monoclinic In3GaN2SbP (Cm); r2SCAN; N(E) within ~0.2 eV of EF 0.091 states/eV per atom
tetragonal intermetallic Ir3Zn (P4/mmm); MN12-SX; N(E) within ~0.2 eV of EF 0.461 states/eV per atom; average Fermi velocity 7.345 10⁵ m/s
tetragonal Fe2CrCSn (P4/mmm), uniaxially strained by +1.5% along [001]; mBEEF; N(E) within ~0.2 eV of EF 0.671 states/eV per atom; DOS spin polarization near EF -19.40 %; highest spin moment of any atom 2.667 μB; E(ε) − E(0) 1.945 meV per atom; longitudinal stress in uniaxial tension (+) or compression (−) 3.216 GPa
InGa2N2As (P3m1), +3.6% biaxial strain in the (10-10) plane; PBEsol; N(E) within ~0.2 eV of EF 0.115 states/eV per atom; E(ε) − E(0) 23.20 meV per atom; average in-plane stress (tensile positive) 6.143 GPa
hexagonal intermetallic ZrAu3 (P6_3/mmc); PBEsol; N(E) within ~0.2 eV of EF 0.664 states/eV per atom
cubic RhCoP (rhodium cobalt phosphide) (F-43m); PBEsol; N(E) within ~0.2 eV of EF 0.427 states/eV per atom; average Fermi velocity 6.244 10⁵ m/s; isotropic shear modulus μ (Hill approximation) 94.26 GPa; Hill Young's modulus EH 250.9 GPa; elastic modulus C11 476.4 GPa; elastic modulus C12 133.2 GPa
Sc2MoAl5 (I4mm), on the lattice of Sc2MoGa5; r2SCAN+rVV10; N(E) within ~0.2 eV of EF 0.431 states/eV per atom
WTi3N4 (P3m1); optB88-vdW; N(E) within ~0.2 eV of EF 0.659 states/eV per atom
Pd2NiSn (Fm-3m); r2SCAN+SOC; N(E) within ~0.2 eV of EF 0.571 states/eV per atom
MoCuPt (I4mm); HSE06; N(E) within ~0.2 eV of EF 0.361 states/eV per atom; average Fermi velocity 6.149 10⁵ m/s
cubic Si4GeC3 (P-43m), -1.6% equibiaxial strain in (001); PBEsol+D3(BJ)+SOC; N(E) within ~0.2 eV of EF 0.129 states/eV per atom
orthorhombic CaMgAgAuCd (C222_1), lattice fixed to that of CaMgAgAuZn; HSE06; N(E) within ~0.2 eV of EF 0.413 states/eV per atom
orthorhombic intermetallic TaTiW2 (Imm2); r2SCAN; N(E) within ~0.2 eV of EF 0.865 states/eV per atom; average Fermi velocity 4.308 10⁵ m/s; intraband plasma frequency ωp (isotropic average) 5.683 eV; bulk resistivity × MFP, directional mean 7.978 10⁻¹⁶ Ω m²
trigonal Ga2Al2N3P (P3m1), +1.6% equibiaxial strain in (0001); PBEsol; N(E) within ~0.2 eV of EF 0.046 states/eV per atom; E(ε) − E(0) 6.039 meV per atom; average in-plane stress (tensile positive) 4.601 GPa
LaNi2P2 (I4/mmm), on the lattice of ZrNi2P2; BEEF-vdW; N(E) within ~0.2 eV of EF 0.308 states/eV per atom
RhCuAl2 (P4/mmm); WC; N(E) within ~0.2 eV of EF 0.292 states/eV per atom; average Fermi velocity 7.329 10⁵ m/s
V3Cr (P4/mmm); PBEsol; N(E) within ~0.2 eV of EF 1.410 states/eV per atom; average Fermi velocity 3.762 10⁵ m/s; elastic modulus C11 322.6 GPa; elastic modulus C12 164.8 GPa; elastic modulus C13 159.4 GPa; elastic modulus C33 321.8 GPa
orthorhombic Hf2ZrN (hafnium zirconium nitride) (Immm); rVV10; N(E) within ~0.2 eV of EF 0.665 states/eV per atom; average Fermi velocity 3.020 10⁵ m/s
rock-salt TiC (Fm-3m), -1.5% uniaxial strain along [001]; AM05; N(E) within ~0.2 eV of EF 0.148 states/eV per atom; intraband plasma frequency ωp (isotropic average) 3.607 eV; bare in-plane plasma frequency ωp,ab 3.616 eV; unscreened plasma frequency along c 3.587 eV; bulk resistivity × MFP, directional mean 23.59 10⁻¹⁶ Ω m²; (ρλ)_ab 23.25 10⁻¹⁶ Ω m²
Ir2CuGa (Fm-3m), on the lattice of Ir2CuAl; r2SCAN+D3(BJ); N(E) within ~0.2 eV of EF 0.887 states/eV per atom; average Fermi velocity 4.139 10⁵ m/s
tetragonal intermetallic Ag2HfZn3 (P4/mmm), lattice fixed to that of Mg2HfZn3; LDA; N(E) within ~0.2 eV of EF 0.419 states/eV per atom
tetragonal La2Ru2GeSi (P4mm); vdW-DF2; N(E) within ~0.2 eV of EF 0.740 states/eV per atom
tetragonal intermetallic CoAl4 (I4/mmm); r2SCAN; N(E) within ~0.2 eV of EF 0.388 states/eV per atom; isotropic shear modulus μ (Hill approximation) 58.82 GPa; Hill Young's modulus EH 151.0 GPa; elastic modulus C11 222.5 GPa; elastic modulus C12 76.41 GPa; elastic modulus C13 74.82 GPa
rhombohedral intermetallic WMo4 (R-3m); r2SCAN; N(E) within ~0.2 eV of EF 0.509 states/eV per atom